First-principles data

Formula; Space group; System; lab value; Method; Remark; Result
Ba2RuSnO6; P4/mmm; -; -; MACE-MPA-0 (machine-learned potential); -; "C44 75.92 GPa; polycrystalline Poisson's ratio ν (Hill average) 0.280; polycrystalline longitudinal sound velocity 5.783 km s⁻¹; transverse wave speed c_T in a polycrystalline solid 3.198 km s⁻¹; elastic-constant Debye temperature T_D 438.6 K"
ordered Cd0.5Zn0.5S; P-4m2; -; -; PET-MAD-S 1.6 (machine-learned potential); -; "C44 32.25 GPa; polycrystalline Poisson's ratio ν (Hill average) 0.347; polycrystalline longitudinal sound velocity 4.647 km s⁻¹; transverse wave speed c_T in a polycrystalline solid 2.251 km s⁻¹; elastic-constant Debye temperature T_D 267.6 K"
CoCu3; R-3m; -; -; PET-OMat-S (machine-learned potential); -; "C44 48.45 GPa; polycrystalline Poisson's ratio ν (Hill average) 0.330; polycrystalline longitudinal sound velocity 5.078 km s⁻¹; transverse wave speed c_T in a polycrystalline solid 2.559 km s⁻¹; elastic-constant Debye temperature T_D 378.0 K"
Mn6AuZnN2; P4/mmm; -; -; SevenNet-0 (machine-learned potential); -; C44 27.90 GPa
OsPt2Ni; P4/mmm; -; -; PET-OMat-S (machine-learned potential); -; "C44 123.4 GPa; polycrystalline Poisson's ratio ν (Hill average) 0.319; polycrystalline longitudinal sound velocity 4.646 km s⁻¹; transverse wave speed c_T in a polycrystalline solid 2.393 km s⁻¹; elastic-constant Debye temperature T_D 329.6 K"
BaAlSn; P-6m2; same cell size and shape as BaAlGe; -; PET-MAD-S 1.6 (machine-learned potential); -; "C44 38.45 GPa; polycrystalline Poisson's ratio ν (Hill average) 0.278; polycrystalline longitudinal sound velocity 4.689 km s⁻¹; transverse wave speed c_T in a polycrystalline solid 2.601 km s⁻¹; elastic-constant Debye temperature T_D 283.0 K"
TiPBr; P3m1; -; -; MACE-MPA-0+D3(BJ) (machine-learned potential); -; "C44 12.36 GPa; polycrystalline Poisson's ratio ν (Hill average) 0.254"
ordered In0.5Ga0.5S; P-6m2; -; -; MACE-MPA-0+D3(BJ) (machine-learned potential); -; C44 13.42 GPa
CaZnO2; P-4m2; -; -; SevenNet-l3i5 (machine-learned potential); -; "C44 28.73 GPa; polycrystalline Poisson's ratio ν (Hill average) 0.394; polycrystalline longitudinal sound velocity 5.551 km s⁻¹; transverse wave speed c_T in a polycrystalline solid 2.324 km s⁻¹; elastic-constant Debye temperature T_D 317.9 K"
RbLaRu2O6; P4/mmm; -; -; MACE-MPA-0 (machine-learned potential); -; "C44 63.99 GPa; polycrystalline Poisson's ratio ν (Hill average) 0.350; polycrystalline longitudinal sound velocity 6.082 km s⁻¹; transverse wave speed c_T in a polycrystalline solid 2.918 km s⁻¹; elastic-constant Debye temperature T_D 416.6 K"
MnCo7; P4/mmm; -; -; MEAM (force field); -; "C44 129.1 GPa; polycrystalline Poisson's ratio ν (Hill average) 0.359"
Co3Fe; P-3m1; -; -; EAM (force field); -; "C44 48.01 GPa; polycrystalline Poisson's ratio ν (Hill average) 0.358; polycrystalline longitudinal sound velocity 5.214 km s⁻¹; transverse wave speed c_T in a polycrystalline solid 2.450 km s⁻¹; elastic-constant Debye temperature T_D 367.0 K"
ordered InP0.5As0.5; P-4m2; -; -; PBEsol; -; "C44 37.57 GPa; polycrystalline Poisson's ratio ν (Hill average) 0.291; Vickers hardness predicted by an empirical model 4.272 GPa; polycrystalline longitudinal sound velocity 4.298 km s⁻¹; transverse wave speed c_T in a polycrystalline solid 2.332 km s⁻¹; elastic-constant Debye temperature T_D 258.9 K"
Au; Fm-3m; -; C44 = 42 GPa (fcc); LDA; -; C44 37.21 GPa
ordered Zr0.5Hf0.5N; P4/mmm; -; -; PET-OMat-S (machine-learned potential); -; "C44 102.0 GPa; polycrystalline Poisson's ratio ν (Hill average) 0.274; polycrystalline longitudinal sound velocity 6.374 km s⁻¹; transverse wave speed c_T in a polycrystalline solid 3.559 km s⁻¹; elastic-constant Debye temperature T_D 516.8 K"
rock-salt TiN; Fm-3m; -; C44 = 170 GPa (cubic); PBEsol; -; C44 171.6 GPa
AgTl; P4/mmm; same cell size and shape as AgCd; -; PET-OMat-S (machine-learned potential); doubtful: it relaxed to a cell whose proportions differ from the given one's by over 8%; "C44 12.61 GPa; polycrystalline Poisson's ratio ν (Hill average) 0.422; polycrystalline longitudinal sound velocity 3.117 km s⁻¹; transverse wave speed c_T in a polycrystalline solid 1.146 km s⁻¹; elastic-constant Debye temperature T_D 144.0 K"
Pt6Si2Ge; P-6; -; -; PET-OMat-S (machine-learned potential); -; C44 63.29 GPa
Sn3S2Se; P-3m1; same cell size and shape as Cd3S2Se; -; PBEsol; -; "C44 87.45 GPa; polycrystalline Poisson's ratio ν (Hill average) 0.390; polycrystalline longitudinal sound velocity 4.758 km s⁻¹; transverse wave speed c_T in a polycrystalline solid 2.022 km s⁻¹; elastic-constant Debye temperature T_D 248.6 K"
RhCu; P-6m2; -; -; PET-OMat-S (machine-learned potential); -; C44 49.42 GPa
SrAl2HfO6; P4/mmm; -; -; MACE-MPA-0 (machine-learned potential); -; "C44 110.7 GPa; polycrystalline Poisson's ratio ν (Hill average) 0.256; polycrystalline longitudinal sound velocity 6.981 km s⁻¹; transverse wave speed c_T in a polycrystalline solid 3.999 km s⁻¹; elastic-constant Debye temperature T_D 608.1 K"
Pb2CGe; R3m; -; -; PET-MAD-S 1.6 (machine-learned potential); -; C44 23.19 GPa
Li2MgSn; P63/mmc; same cell size and shape as Li2MgPb; -; PBEsol; -; "C44 14.63 GPa; polycrystalline Poisson's ratio ν (Hill average) 0.188; polycrystalline longitudinal sound velocity 4.396 km s⁻¹; transverse wave speed c_T in a polycrystalline solid 2.726 km s⁻¹; elastic-constant Debye temperature T_D 319.0 K"
cesium bromide; Pm-3m; same cell size and shape as TlBr; "unstrained CsBr (CsCl structure, Pm-3m): transverse speed of sound = 1.393 km/s (polycrystal, derived from elastic constants and density, VRH average), Debye temperature = 149 K (298 K, from elastic constants); unstrained CsBr (CsCl type, Pm-3m): Poisson's ratio = 0.262 (single crystal, 298 K, Hill average of single-crystal constants, ultrasonic pulse), longitudinal speed of sound = 2.478 km/s (single crystal, 298 K, Hill average of single-crystal constants, ultrasonic pulse)"; r2SCAN; -; "C44 29.66 GPa; polycrystalline Poisson's ratio ν (Hill average) 0.299; polycrystalline longitudinal sound velocity 3.671 km s⁻¹; transverse wave speed c_T in a polycrystalline solid 1.966 km s⁻¹; elastic-constant Debye temperature T_D 206.1 K"